Computed values

Calculations on an O atom (bonded to 3 Ga at 1.85 to 1.88 Å) in amorphous Ga2O3 (defect-free, quenched sample 2) with r²SCAN with semicore states (remark: such values missed their lab check; a learned potential made the glass) yield a ¹⁷O quadrupole coupling C_Q (eQV_zz/h) of 5.59 MHz. With transition-state theory on r²SCAN+rVV10, we obtain for tetrakis(dimethylamido)hafnium adsorbed on a full inhibitor layer of hexanethiol (bound by HexSH → C6H13S* + ½ H2; 5.7 per nm²), less one molecule per cell, on bare Ru(0001) (1.57 nm² cell, gas at 10 Pa) (remark: not checked against measurements; with estimated vibrations) a log10 of the equilibrium fractional coverage of the molecular (non-dissociated) precursor state at 250 °C, ignoring its reactions of -9.3.